Computed values

1. perovskite CaSnO3, (1 0 0) surface plane, 8.5 Å film: LDA calculated lowest direct bandgap 1.442 eV
2. SrCuBiSe3 (space group P21/m), (010) surface, 8.2 Å film: HISS+SOC calculated lowest direct bandgap 1.726 eV
3. Hf4SSe6Te (space group Cm): HSE06+D3 calculated lowest direct bandgap 0.849 eV
4. ScBi3O6 (space group P21/c), (0 1 0) surface plane, 9.2 Å film: HSE12s calculated lowest direct bandgap 3.359 eV
5. Ba2SrS3, slab model of the (100) surface, about 11 Å thick ({110} on the underlying cubic axes), with Ca for the outermost Ba: HSE06 calculated lowest direct bandgap 2.613 eV
6. CuCdAlTe3 (space group Cm), (0 1 0) surface plane, 6.5 Å film: r2SCAN calculated lowest direct bandgap 1.087 eV
7. Sr2TiPtO6 (space group I4/m), (1 0 0) surface plane, 11.0 Å film: HISS calculated lowest direct bandgap 2.928 eV
8. Li2SrSe2 (space group P-3m1), (11-20) surface, 6.4 Å film: HSE12s calculated lowest direct bandgap 3.268 eV
9. BSe (space group Fmm2): HISS calculated lowest direct bandgap 4.550 eV, hole effective mass mh* harmonically averaged over directions 0.683 m₀
10. Cs5AuAs2 (space group R-3m), (11-20) surface plane, 12.3 Å film: HSE12 calculated lowest direct bandgap 0.722 eV
11. PbSnS2 (space group C2/m), (010) surface, 4.1 Å film: HSE06 calculated lowest direct bandgap 2.285 eV
12. In3Al2P2As3 (space group Imm2), (100) surface, 6.2 Å film: HSE06 calculated lowest direct bandgap 1.343 eV
13. CsClF6 (space group R-3m): SG4 calculated lowest direct bandgap 3.336 eV
14. RbHgBr3 (space group C2/m), (1 1 0) surface plane, 8.3 Å film: HSE12s calculated lowest direct bandgap 3.877 eV
15. SrSnS2 (space group P21/m), (010) surface, 10.4 Å film: PBEsol calculated lowest direct bandgap 0.791 eV
16. Al6AsSb5 (space group C2), (100) surface, 12.9 Å film: HSE12 calculated lowest direct bandgap 1.505 eV